Ag2CdGeTeSe3 [Cm]
functional: HSE06+SOC
intrinsic Seebeck coefficient at 600 K: -361 uV/K
intrinsic Seebeck coefficient at 900 K: -248 uV/K

orthorhombic calcium magnesium silicide [#62]
functional: DFT-r2SCAN
rms vibrational amplitude of Si in the a direction at 298 K: 0.089 Å
u_rms(Si) along b at 298 K: 0.083 Å
√⟨u_c²⟩ of Si at 298 K: 0.091 Å